Computed values

An O atom (bonded to 2 Ga and 1 Zn; 3.22 Å from the defect) at interstitial H (charge -1; as a hydroxyl; nearest metals Ga at 2.4 Å, Zn at 2.6 Å, Ga at 2.6 Å, In at 2.7 Å and In at 2.9 Å) in amorphous InGaZnO₄ cooled from the melt at 3 K/ps was studied in HSE06 on r2SCAN geometries (remark: such values missed their lab check; a learned potential made the glass; metals trap two of the electrons, and in HSE06 such forms are almost never as stable as charge +1; includes a lasting rearrangement of the glass), where its quadrupole coupling C_Q of ¹⁷O equals 5.35 MHz.